DFT results

| Compound | System | Theory | Remark | Smallest bond length d(Si–N) [Å] | Si-N bond length (max) [Å] | Si–O bond length to the adsorbate [Å] |
|---|---|---|---|---|---|---|
| bare β-Si3N4(0001) | surface Si atom (bonded to 3 N, and to O of the adsorbate; 0.6 Å below the adsorbate-free surface's top heavy atom) beside adsorbed atomic O, coverage 0.67 per nm² | r2SCAN+rVV10 | the surface is metastable, as it has a lower form; a bond of the surface opens | 1.75 | 1.88 | 1.65 |